With PBEsol (partly with r2SCAN force constants) + T-matrix and Boltzmann transport, we obtain for N at an interstitial site in α-Al₂O₃ (1×10²⁰ cm⁻³ of defects in the -3 charge state, neglecting phonon-carrier scattering) (remark: the same calculation in r2SCAN missed its lab check on dopants that give free carriers; the defect's scattering is probably a little low) a mean defect scattering rate of 2 THz phonons of 0.94 ns⁻¹, a mean defect scattering rate of 3 THz phonons of 6.0 ns⁻¹, a mean defect scattering rate of 4 THz phonons of 36 ns⁻¹, a mean defect scattering rate of 6 THz phonons of 270 ns⁻¹, a mean defect scattering rate of 8 THz phonons of 230 ns⁻¹ and a mean defect scattering rate of 12 THz phonons of 260 ns⁻¹. With r2SCAN + T-matrix and Boltzmann transport, we obtain for substitutional Mg on the Ga site in α-Ga₂O₃ (1×10²⁰ cm⁻³ of defects in the -1 charge state, neglecting phonon-carrier scattering) (remark: this method missed its lab check on dopants that give free carriers; the defect's scattering is probably a little low) a mean defect scattering rate of 1.5 THz phonons of 0.11 ns⁻¹, a mean defect scattering rate of 2 THz phonons of 0.33 ns⁻¹, a mean defect scattering rate of 3 THz phonons of 2.2 ns⁻¹, a mean defect scattering rate of 4 THz phonons of 16 ns⁻¹, a mean defect scattering rate of 6 THz phonons of 57 ns⁻¹ and a mean defect scattering rate of 8 THz phonons of 66 ns⁻¹. With HSE06 (partly with r2SCAN force constants) + T-matrix and Boltzmann transport, we obtain for a substitutional Cr atom in diamond-cubic Ge (defect charge -1, spin moment 3 μB, concentration 1·10²⁰ cm⁻³, neglecting scattering by free electrons and holes) (remark: the same calculation in r2SCAN missed its lab check on dopants that give free carriers; leaves out scattering by the defect's spin or reorientation; from a small supercell, whose images affect the defect strongly) a mean defect scattering rate of 0.5 THz phonons of 7.0 ns⁻¹, a mean defect scattering rate of 1 THz phonons of 190 ns⁻¹, a mean defect scattering rate of 1.5 THz phonons of 40 ns⁻¹, a mean defect scattering rate of 2 THz phonons of 100 ns⁻¹, a mean defect scattering rate of 3 THz phonons of 73 ns⁻¹ and a mean defect scattering rate of 4 THz phonons of 17 ns⁻¹. With PBEsol (partly with r2SCAN force constants) + T-matrix and Boltzmann transport, we obtain for H at an interstitial site in zinc-blende BN (1×10²⁰ cm⁻³ of defects in the -1 charge state, neglecting phonon-carrier scattering) (remark: the same calculation in r2SCAN missed its lab check on dopants that give free carriers; the defect's scattering is probably a little low) a mean defect scattering rate of 3 THz phonons of 0.16 ns⁻¹, a mean defect scattering rate of 4 THz phonons of 0.59 ns⁻¹, a mean defect scattering rate of 6 THz phonons of 5.3 ns⁻¹, a mean defect scattering rate of 8 THz phonons of 120 ns⁻¹, a mean defect scattering rate of 12 THz phonons of 150 ns⁻¹ and a mean defect scattering rate of 16 THz phonons of 95 ns⁻¹. Calculations on substitutional F on the O site in monoclinic HfO₂ in No. 14 (3-fold O site, q = -1, 1e20 cm⁻³ defects, no phonon-carrier scattering) with HSE06 (partly with r2SCAN force constants) + T-matrix and Boltzmann transport (remark: the same calculation in r2SCAN missed its lab check on dopants that give free carriers; the defect's scattering is probably a little low; the change in the bonds probably reaches beyond the atoms calculated; the host's anharmonic force constants fit less well than usual) yield a mean defect scattering rate of 1.5 THz phonons of 1.8 ns⁻¹, a mean defect scattering rate of 2 THz phonons of 6.3 ns⁻¹, a mean defect scattering rate of 3 THz phonons of 45 ns⁻¹, a mean defect scattering rate of 4 THz phonons of 68 ns⁻¹, a mean defect scattering rate of 6 THz phonons of 72 ns⁻¹ and a mean defect scattering rate of 8 THz phonons of 90 ns⁻¹. Calculations on Ge on Ga's site in wurtzite GaN in P63mc (charge +1, no free-carrier scattering, 1e20 defects/cm³) with r2SCAN + T-matrix and Boltzmann transport (remark: this method missed its lab check on dopants that give free carriers; the defect's scattering is probably a little low) yield a mean defect scattering rate of 1 THz phonons of 0.0035 ns⁻¹, a mean defect scattering rate of 1.5 THz phonons of 0.018 ns⁻¹, a mean defect scattering rate of 2 THz phonons of 0.060 ns⁻¹, a mean defect scattering rate of 3 THz phonons of 0.36 ns⁻¹, a mean defect scattering rate of 4 THz phonons of 1.7 ns⁻¹ and a mean defect scattering rate of 6 THz phonons of 9.0 ns⁻¹. With PBEsol (partly with r2SCAN force constants) + T-matrix and Boltzmann transport, we obtain for substitutional Au on the Si site in 4H-SiC (4H, Si(h) site, charge state -1, 2 unpaired electrons, free-carrier scattering neglected, defect concentration 1×10²⁰ cm⁻³) (remark: the same calculation in r2SCAN missed its lab check on dopants that give free carriers; the defect's scattering is probably a little low; leaves out scattering by the defect's spin or reorientation; from a small supercell, whose images affect the defect strongly; rough, as its distortion may be an artifact of one k-point; the force constants are rough; sensitive to a small gap between the defect's levels) a mean defect scattering rate of 2 THz phonons of 53 ns⁻¹, a mean defect scattering rate of 3 THz phonons of 430 ns⁻¹, a mean defect scattering rate of 4 THz phonons of 74 ns⁻¹, a mean defect scattering rate of 6 THz phonons of 130 ns⁻¹, a mean defect scattering rate of 8 THz phonons of 150 ns⁻¹ and a mean defect scattering rate of 12 THz phonons of 120 ns⁻¹. With r2SCAN + T-matrix and Boltzmann transport, we obtain for B at an interstitial site in cubic diamond (C) (uncharged, spin moment 1 μB per defect, 1e20 defects per cm³) (remark: this method missed its lab check; leaves out scattering by the defect's spin or reorientation) a mean defect scattering rate of 4 THz phonons of 0.64 ns⁻¹, a mean defect scattering rate of 6 THz phonons of 4.3 ns⁻¹, a mean defect scattering rate of 8 THz phonons of 25 ns⁻¹, a mean defect scattering rate of 12 THz phonons of 170 ns⁻¹, a mean defect scattering rate of 16 THz phonons of 170 ns⁻¹ and a mean defect scattering rate of 24 THz phonons of 120 ns⁻¹. With HSE06 (partly with r2SCAN force constants) + T-matrix and Boltzmann transport, we obtain for substitutional Co on the Ga site in cubic GaP (defect charge -1, spin moment 3 μB, concentration 1·10²⁰ cm⁻³, neglecting scattering by free electrons and holes) (remark: the same calculation in r2SCAN missed its lab check on dopants that give free carriers; the defect's scattering is probably a little low; leaves out scattering by the defect's spin or reorientation; the change in the bonds probably reaches beyond the atoms calculated) a mean defect scattering rate of 0.5 THz phonons of 0.0042 ns⁻¹, a mean defect scattering rate of 1 THz phonons of 0.069 ns⁻¹, a mean defect scattering rate of 1.5 THz phonons of 0.37 ns⁻¹, a mean defect scattering rate of 2 THz phonons of 1.3 ns⁻¹ and a mean defect scattering rate of 3 THz phonons of 8.3 ns⁻¹. Calculations on N at an interstitial site in cubic BAs in No. 216 (1×10²⁰ cm⁻³ of defects in the -1 charge state, neglecting phonon-carrier scattering) with HSE06 (partly with r2SCAN force constants) + T-matrix and Boltzmann transport (remark: the same calculation in r2SCAN missed its lab check on dopants that give free carriers; from a small supercell, whose images affect the defect strongly; rough, as an atom is too loosely held to be harmonic; rough, as it relaxed to another structure than r2SCAN's; that move may be an artifact of one k-point; rough, as its distortion may be an artifact of one k-point) yield a mean defect scattering rate of 1.5 THz phonons of 0.11 ns⁻¹, a mean defect scattering rate of 2 THz phonons of 0.70 ns⁻¹, a mean defect scattering rate of 3 THz phonons of 15 ns⁻¹, a mean defect scattering rate of 4 THz phonons of 27 ns⁻¹, a mean defect scattering rate of 6 THz phonons of 46 ns⁻¹ and a mean defect scattering rate of 8 THz phonons of 36 ns⁻¹. With r2SCAN + T-matrix and Boltzmann transport, we obtain for F on P's site in zinc-blende AlP in F-43m (neutral, F relaxed off the site, like an interstitial beside a vacancy, 1e20 defects/cm³) (remark: this method missed its lab check) a mean defect scattering rate of 1 THz phonons of 0.30 ns⁻¹, a mean defect scattering rate of 1.5 THz phonons of 1.9 ns⁻¹, a mean defect scattering rate of 2 THz phonons of 9.7 ns⁻¹, a mean defect scattering rate of 3 THz phonons of 120 ns⁻¹, a mean defect scattering rate of 4 THz phonons of 96 ns⁻¹ and a mean defect scattering rate of 6 THz phonons of 130 ns⁻¹. Calculations on substitutional Si on the P site in cubic BP (1×10²⁰ cm⁻³ of defects in the -1 charge state, neglecting phonon-carrier scattering) with PBEsol (partly with r2SCAN force constants) + T-matrix and Boltzmann transport (remark: the same calculation in r2SCAN missed its lab check on dopants that give free carriers; the change in the bonds probably reaches beyond the atoms calculated) yield a mean defect scattering rate of 1.5 THz phonons of 0.0021 ns⁻¹, a mean defect scattering rate of 2 THz phonons of 0.0064 ns⁻¹, a mean defect scattering rate of 3 THz phonons of 0.031 ns⁻¹, a mean defect scattering rate of 4 THz phonons of 0.10 ns⁻¹, a mean defect scattering rate of 6 THz phonons of 1.6 ns⁻¹ and a mean defect scattering rate of 8 THz phonons of 8.4 ns⁻¹. With HSE06 (partly with r2SCAN force constants) + T-matrix and Boltzmann transport, we obtain for Ge on Sn's site in rutile SnO2 in P42/mnm (neutral, 1e20 defects/cm³) (remark: the same calculation in r2SCAN missed its lab check) a mean defect scattering rate of 1.5 THz phonons of 0.30 ns⁻¹, a mean defect scattering rate of 2 THz phonons of 1.0 ns⁻¹, a mean defect scattering rate of 3 THz phonons of 6.4 ns⁻¹, a mean defect scattering rate of 4 THz phonons of 27 ns⁻¹, a mean defect scattering rate of 6 THz phonons of 40 ns⁻¹ and a mean defect scattering rate of 8 THz phonons of 63 ns⁻¹. With HSE06 (partly with r2SCAN force constants) + T-matrix and Boltzmann transport, we obtain for substitutional Zr on the Si site in zinc-blende Ge₀.₅Si₀.₅ in No. 216 (ordered structure, neutral charge state, off-center Zr, defect concentration 1×10²⁰ cm⁻³) (remark: the same calculation in r2SCAN missed its lab check; from a small supercell, whose images affect the defect strongly; the real, disordered material conducts heat much less well) a mean defect scattering rate of 0.5 THz phonons of 0.056 ns⁻¹, a mean defect scattering rate of 1 THz phonons of 1.1 ns⁻¹, a mean defect scattering rate of 1.5 THz phonons of 8.9 ns⁻¹, a mean defect scattering rate of 2 THz phonons of 130 ns⁻¹, a mean defect scattering rate of 3 THz phonons of 140 ns⁻¹ and a mean defect scattering rate of 4 THz phonons of 100 ns⁻¹. With r2SCAN + T-matrix and Boltzmann transport, we obtain for Zn at an interstitial site in zinc-blende GaAs in No. 216 (1×10²⁰ cm⁻³ of defects in the +2 charge state, neglecting phonon-carrier scattering) (remark: this method missed its lab check on dopants that give free carriers; the defect's scattering is probably a little low) a mean defect scattering rate of 0.5 THz phonons of 0.024 ns⁻¹, a mean defect scattering rate of 1 THz phonons of 0.79 ns⁻¹, a mean defect scattering rate of 1.5 THz phonons of 23 ns⁻¹, a mean defect scattering rate of 2 THz phonons of 83 ns⁻¹, a mean defect scattering rate of 3 THz phonons of 38 ns⁻¹ and a mean defect scattering rate of 4 THz phonons of 47 ns⁻¹. With HSE06 (partly with r2SCAN force constants) + T-matrix and Boltzmann transport, we obtain for Hf on Al's site in wurtzite AlN in P63mc (charge +1, no free-carrier scattering, 1e20 defects/cm³) (remark: the same calculation in r2SCAN missed its lab check on dopants that give free carriers; the defect's scattering is probably a little low) a mean defect scattering rate of 2 THz phonons of 10 ns⁻¹, a mean defect scattering rate of 3 THz phonons of 370 ns⁻¹, a mean defect scattering rate of 4 THz phonons of 420 ns⁻¹, a mean defect scattering rate of 6 THz phonons of 95 ns⁻¹, a mean defect scattering rate of 8 THz phonons of 80 ns⁻¹ and a mean defect scattering rate of 12 THz phonons of 75 ns⁻¹. With PBEsol (partly with r2SCAN force constants) + T-matrix and Boltzmann transport, we obtain for substitutional Sn on the Mg site in periclase (MgO) (1×10²⁰ cm⁻³ of defects in the +2 charge state, neglecting phonon-carrier scattering) (remark: the same calculation in r2SCAN missed its lab check on dopants that give free carriers; the defect's scattering is probably a little low) a mean defect scattering rate of 2 THz phonons of 1.8 ns⁻¹, a mean defect scattering rate of 3 THz phonons of 14 ns⁻¹, a mean defect scattering rate of 4 THz phonons of 110 ns⁻¹, a mean defect scattering rate of 6 THz phonons of 150 ns⁻¹, a mean defect scattering rate of 8 THz phonons of 90 ns⁻¹ and a mean defect scattering rate of 12 THz phonons of 200 ns⁻¹. Calculations on interstitial F in diamond cubic Si in Fd-3m (charge -1, no free-carrier scattering, 1e20 defects/cm³) with HSE06 (partly with r2SCAN force constants) + T-matrix and Boltzmann transport (remark: the same calculation in r2SCAN missed its lab check on dopants that give free carriers) yield a mean defect scattering rate of 1 THz phonons of 0.042 ns⁻¹, a mean defect scattering rate of 1.5 THz phonons of 0.26 ns⁻¹, a mean defect scattering rate of 2 THz phonons of 1.2 ns⁻¹, a mean defect scattering rate of 3 THz phonons of 170 ns⁻¹, a mean defect scattering rate of 4 THz phonons of 84 ns⁻¹ and a mean defect scattering rate of 6 THz phonons of 140 ns⁻¹. Calculations on substitutional Ca on the In site in ZnInGaO₄ in No. 160 (ordered structure, -1 charge state, defect concentration 1×10²⁰ cm⁻³, electron-phonon scattering neglected) with HSE06 (partly with r2SCAN force constants) + T-matrix and Boltzmann transport (remark: the same calculation in r2SCAN missed its lab check on dopants that give free carriers; the defect's scattering is probably a little low; the real, disordered material conducts heat much less well) yield a mean defect scattering rate of 0.5 THz phonons of 0.0099 ns⁻¹, a mean defect scattering rate of 1 THz phonons of 0.14 ns⁻¹, a mean defect scattering rate of 1.5 THz phonons of 0.69 ns⁻¹, a mean defect scattering rate of 2 THz phonons of 1.9 ns⁻¹, a mean defect scattering rate of 3 THz phonons of 30 ns⁻¹ and a mean defect scattering rate of 4 THz phonons of 21 ns⁻¹.